We ran rev-vdW-DF2//r2SCAN+rVV10 on the etch step (*O)3Si(OH) + HF(g) + H2O(g) → (*O)2SiF(OH) + *OH + H2O(g) (HF breaking the Si-O back bond, with H2O as the proton's relay) on amorphous SiO2 with an OH coverage of 4.1 nm⁻² (1.45 nm² cell, Si site starting with 1.59, 1.61, 1.64 and 1.65 Å bonds to O) (remark: not checked against measurements; one patch of a glass that a learned potential made; one site of one small amorphous model; the surface is metastable, as it has a lower form) and found that its coadsorption energy of the two molecules before reaction (negative = bound) is -1.37 eV, its energy of the separated products relative to the separated reactants is -1.03 eV, its E_rxn at the best site found, isolated reactants to isolated products is -1.34 eV and its ΔE from separated reactants to adsorbed products, prior to desorption is -1.78 eV.